{"compound": "clean W(110)", "system": "reaction [C6H6N]* + HfCp2Cl2 → Cl* + [C6H6N]Hf(C5H5)2Cl* (HfCp2Cl2 = dichlorobis(cyclopentadienyl)hafnium) at a full inhibitor layer of aniline (bound by aniline → C6H6N* + ½ H2; 2.7 per nm²), less one molecule per cell,, 1.48 nm² cell", "method": "r2SCAN+rVV10", "remark": "not checked against measurements; from a constrained structure, not a true saddle", "ΔE‡ relative to the separated reactants [eV]": 0.18, "ΔE‡ (from the adsorbed state) [eV]": 1.70}